Calculated properties

With MACE-MPA-0 (machine-learned potential), we obtain for FeRhNi6 (space group Fmmm) a lowest optical phonon at the zone centre (negative if imaginary) of 117.6 cm⁻¹.